DFT results

- U3Fe2Ge7 [Cmmm]: DFT-r2SCAN reflectance (450 nm) 47 %, reflectance (550 nm) 48 %, reflectance (633 nm) 53 %, reflectance (650 nm) 54 %
- Sr2PdAl3 [P63/mmc]: DFT-r2SCAN reflectance (450 nm) 56 %, reflectance (550 nm) 50 %, reflectance (633 nm) 50 %, reflectance (650 nm) 50 %